First-principles data

Formula & Symmetry & System & Functional & Remark & Result \\
\hline
BaN2Sn & P4/nmm, #129 & lattice fixed to that of BaTiN2 & HISS & without LO-TO splitting & highest optical phonon frequency at Γ 756 1/cm \\
ordered In0.25Ga0.25Al0.5Sb & P-42m, #111 & - & LDA & doubtful: the gap is so narrow that the bands may be inverted & electron effective mass m* 0.11 m0 \\
AlGaSb5Y3 & R3m, #160 & - & AM05 & doubtful: the gap is so narrow that the bands may be inverted & hole effective mass (harmonic mean over directions) 0.125 m0 \\
NbTiC2 & P4/mmm & - & HSE06 & - & cell volume per atom 10.5 Å³/atom \\
ZnCd3Te4 & I-42m & - & PBEsol & - & lowest optical phonon frequency at Γ (imaginary shown as negative) 37.14 1/cm; orientation-averaged phonon thermal conductivity at 300 K 5.002 W/(m·K); phonon thermal conductivity along the c-axis at 300 K 4.853 W/(m·K); directionally averaged lattice thermal conductivity at 300 K without isotope scattering 5.073 W/(m·K) \\
Cu2P2Ti & P-3m1, #164 & - & WC & without LO-TO splitting & highest optical phonon frequency at Γ 352 1/cm \\
C4GePb5 & I-4m2, #119 & - & HSE06 & - & density of states within about 0.2 eV of the Fermi energy 0.119 states/eV per atom \\
KNa2ZnH5 & Immm & -1.5% biaxial strain in the (001) plane, other dimensions held & WC & - & strain energy 1.450 meV atom⁻¹; ⟨σ∥⟩ (tension positive) -1.242 GPa \\